Computed values

Within r2SCAN-D4//ωB97X-D3(BJ), the gas-phase dissociative ionization e⁻ + WF5(SMe) → WF5 + SMe⁺ (rearranged) + 2 e⁻ (remark: not checked against measurements) is found to have a thermochemical threshold energy at 0 K of 10.63 eV.